First-principles data

We ran rev-vdW-DF2 on the elementary step H2O* + Br* → HBr* + OH* on W(110) (remark: this method missed its lab check) and found that its activation barrier from the separately adsorbed reactants is 1.27 eV.
We ran r2SCAN+rVV10//rev-vdW-DF2 on the reaction H2O* + Cl* → HCl* + OH* on Co/Si-terminated CoSi(100) (remark: the same calculation in rev-vdW-DF2 missed its lab check; only an estimate, as no saddle converged; the slab's lower magnetic state isn't used) and found that its activation barrier from the separately adsorbed reactants is 0.57 eV.
We ran RPBE//rev-vdW-DF2 on the reaction Ir(MeCp)(chd)* + O* → Ir(cyclo[CH2CHCHCHCHCH])(MeCp)* + OH* on Ir(111) precovered with 7.4 O per nm² (1.61 nm² cell, chd: 1,3-cyclohexadiene) (remark: an adsorbed state may be short-lived; the barrier may be too high, as the path starts above the reactants' lowest state) and found that its activation barrier from the separately adsorbed reactants is 0.30 eV.
When the reaction MoO2I2* + H* → MoO2I* + HI* on Mo(110) precovered with 10.7 H per nm² (1.12 nm² cell) is calculated with r2SCAN+rVV10//rev-vdW-DF2 (remark: the same calculation in rev-vdW-DF2 missed its lab check on clean surfaces' barriers; it may split as it lands; only an estimate, as no saddle converged), the activation barrier from the separately adsorbed reactants is 2.61 eV.
When the reaction Al(CH3CH(CH2)CH3)2* + ScCp2Cl* → Al(CH3CH(CH2)CH3)2Cl* + ScCp2* on Al/Sc-terminated Al3Sc(111) is calculated with rev-vdW-DF2 (remark: this method missed its lab check), the activation barrier from the separately adsorbed reactants is 0.51 eV.
When the reaction SiCH3* + H* → CH4* + Si* on Si-terminated C49-TiSi2(021) (axes a < c < b) is calculated with RPBE//rev-vdW-DF2, the activation barrier from the separately adsorbed reactants is 2.05 eV.
We ran RPBE//rev-vdW-DF2 on the reaction Ru(tmm)(CO)3* + O* → Ru(CO)3* + CH2C(CH2)CH2O* on Ru(0001) precovered with 10.1 O per nm² (1.59 nm² cell, tmm: trimethylenemethane) (remark: the barrier may be far too high, as the path may not begin at the reactant's lowest pose; the barrier may be too low, as DFT didn't follow the whole path; DFT didn't follow the whole path) and found that its activation barrier from the separately adsorbed reactants is 2.25 eV.
When the Langmuir–Hinshelwood step Al(CH3)(a) + H(a) → Al(a) + CH4(a) on the (0001) face of Co is calculated with rev-vdW-DF2 (remark: this method missed its lab check), the activation barrier from the separately adsorbed reactants is 1.94 eV.
When the elementary step CHC(O)CHC(C)O* + O* → CC(O)CHC(C)O* + OH* on Rh(211) is calculated with optB88-vdW//rev-vdW-DF2 (remark: the same calculation in rev-vdW-DF2 missed its lab check), the activation barrier from the separately adsorbed reactants is 1.30 eV.
When the reaction of adsorbed AlCl with adsorbed H to give adsorbed Al and adsorbed HCl on the Al/Ir-terminated (110) surface of IrAl is calculated with RPBE//rev-vdW-DF2 (remark: the top lies below the separated reactants or products), the activation barrier from the separately adsorbed reactants is 2.43 eV.
When the reaction Ta(CH3)I4* + H* → TaI4* + CH4* on Al-terminated Al3Ta(110) is calculated with RPBE//rev-vdW-DF2, the activation barrier from the separately adsorbed reactants is 0.68 eV.
We ran optB88-vdW//rev-vdW-DF2 on the reaction Co(tmeda)Cl* + Al(CH3)3Cl* → Co(tmeda)(CH3)Cl* + Al(CH3)2Cl* on Al/Co-terminated CoAl(110) (tmeda: tetramethylethylenediamine) (remark: the same calculation in rev-vdW-DF2 missed its lab check; a lower minimum lies just before the saddle; only an estimate, as no saddle converged) and found that its activation barrier from the separately adsorbed reactants is 0.65 eV.
When the elementary step TiNBr3* + H* → TiNBr2* + HBr* on N/Ti-terminated TiN(100) is calculated with optB88-vdW//rev-vdW-DF2 (remark: the same calculation in rev-vdW-DF2 missed its lab check; freeing the products takes more than this barrier; only an estimate, as no saddle converged; a reactant or product has no intact minimum), the activation barrier from the separately adsorbed reactants is 1.46 eV.
When protonation of adsorbed acac by NH3* to form Hacac* and NH2* on Cu(111) (Hacac: acetylacetone (enol), acac: acetylacetonate) is calculated with rev-vdW-DF2 (remark: this method missed its lab check; a lower minimum lies just before the saddle), the activation barrier from the separately adsorbed reactants is 0.81 eV.
When the abstraction of one CH3CH(CH2)CH3 ligand from Al(CH3CH(CH2)CH3)3F* by RhF5* to yield Al(CH3CH(CH2)CH3)2F* and Rh(CH3CH(CH2)CH3)F5* on Al/Rh-terminated RhAl(110) is calculated with RPBE//rev-vdW-DF2 (remark: a lower path, on which other bonds change too, may exist; only an estimate, as no saddle converged; a reactant or product has no intact minimum), the activation barrier from the separately adsorbed reactants is 2.49 eV.
When RuF5(ad) + SiH3(ad) → RuF4(ad) + SiH3F(ad) on RuSi(110) (CsCl prototype, Ru/Si termination) is calculated with r2SCAN+rVV10//rev-vdW-DF2 (remark: the same calculation in rev-vdW-DF2 missed its lab check; the saddle has no imaginary mode on a rigid slab; further bonds break past the saddle), the activation barrier from the separately adsorbed reactants is 1.19 eV.
When the surface reaction Ti(N(CH3)2)2Cl2(ads) + AlCl2(ads) → Ti(N(CH3)2)2Cl(ads) + AlCl3(ads) on aluminum-terminated γ-TiAl(110) is calculated with r2SCAN+rVV10//rev-vdW-DF2 (remark: the same calculation in rev-vdW-DF2 missed its lab check; the slab's lower magnetic state isn't used), the activation barrier from the separately adsorbed reactants is 0.49 eV.